Calculated properties

HSE06 hybrid DFT gives K3Ce3PaS8 (space group R-3m, #166) a theoretical Eg of 1.8 eV.
HSE06 hybrid DFT gives Tl3UNp3S8 (space group R-3m, #166) a theoretical Eg of 1.2 eV.
HSE06 hybrid DFT predicts that Rb3Bi3UTe8 (space group R-3m, #166) has a theoretical Eg of 1.9 eV.
r²SCAN+U gives BaNp6F25 (space group R-3m, #166) a theoretical Eg of 0.0 eV.
HSE06 hybrid DFT gives MoNi3P2 (space group Pmc21, #26) a theoretical Eg of 0.0 eV.
r2SCAN meta-GGA predicts that Y3Ga3AlGe2 (space group P-62m, #189) has a theoretical Eg of 0.0 eV.
HSE06 hybrid DFT predicts that Cs4LaAc3S8 (space group R-3m, #166) has a theoretical Eg of 3.5 eV.
r2SCAN meta-GGA gives Y2Co2Zn3 (space group C2/m) a theoretical Eg of 0.0 eV.